Computed values

RPBE on r2SCAN geometries gives Os on Ni's site in Ni2Al3 (space group P-3m1) (remark: not checked against measurements) a solution energy of Os relative to bulk Os and bulk Ni of 0.93 eV.

r2SCAN+rVV10 gives the reaction GaCl(g) + NH2* → NH(GaHCl)* (insertion in a surface bond) at a surface In atom on H-precovered InN(0001), reaction site excepted (H adatoms at 0.75 per surface atom, one of them on an adjacent In, 1.30 nm² cell) (remark: other bonds change too; the surface rearranged as it relaxed) a Bader atomic charge Q(N) of the reacting atom in the transition-state structure of -1.29 e, a Bader atomic charge Q(H) of the reacting atom in the transition-state structure of -0.01 e and a Bader atomic charge Q(Ga) of the reacting atom in the transition-state structure of 1.00 e.

HSE06 predicts that Au on Zn's site in MgZn3Se4 (space group P-43m) (an ordered alloy) (remark: spin-orbit coupling matters here, and is left out; less sure for a partly filled d or f shell; a lower state may be missing; the host's gap may be too narrow) has a (+1/0) level relative to the valence band maximum of 0.15 eV, a (+1/0) level's depth below the conduction band minimum of 2.49 eV, a (0/-1) level relative to the valence band maximum of 0.89 eV and a (0/-1) level's depth below the conduction band minimum of 1.75 eV.

RPBE//r2SCAN+rVV10 predicts that the reaction S(g) → S(surface) on clean Rh(111) surface after uptake of 1.3 S atoms/nm² (in-plane supercell area: 0.75 nm2) (remark: r2SCAN+rVV10 missed its lab check; r2SCAN+rVV10's magnetism here may be an artefact) has an average reaction energy from zero to this coverage of -4.95 eV.

PW6B95-D3(BJ)//ωB97X-D3(BJ) gives an intermediate in the gas-phase ligand-exchange reaction In(C2H5)2Cl + Zn(C2H5)2 → In(C2H5)3 + Zn(C2H5)Cl (2S+1 = 1, bonds present: old and new, off-path structure) (remark: not checked against measurements) an enthalpy relative to the separated reactants at 298 K of -59.2 kJ/mol.

harmonic transition-state theory on rev-vdW-DF2 predicts that the reaction Ni(CH2CHCH2)(Cp)* → Ni(cyclo[CCHCHCHCH])(CH2CHCH2)* + H* on Ni-terminated δ-Ni2Si(100) (axes b < a < c) precovered with 7.6 H per nm² (periodic surface cell of 1.05 square nanometres) (remark: this method missed its lab check on clean surfaces' barriers; the layer rearranges into a higher form than its reference, and a lower one may exist; DFT didn't follow the whole path; may be too fast, as any rise to the separated fragments isn't counted) has a base-10 logarithm of the reaction probability per incident gas molecule at 300 °C, if not blocked by the layer of -0.1.

r2SCAN-D4//ωB97X-D3(BJ) gives the gas-phase dissociative ionization e⁻ + ZrH(vinyl)3 → Zr(vinyl)3⁺ (rearranged) + H + 2 e⁻ (remark: not checked against measurements) a thermodynamic threshold energy at 0 K of 8.44 eV.

B3LYP-D4/C-PCM predicts that the aqueous cleavage of the Al-O bond of [AlF2(H2O)3-OH2]⁺ by water (3 further explicit waters, in pure water, water exchange) (remark: this method missed its lab check; ωB97M-V's barriers on metals are below measured ones) has a free energy difference at 25 °C between the two points that fix the ωB97M-V barrier (upper minus lower) of 29.5 kJ/mol.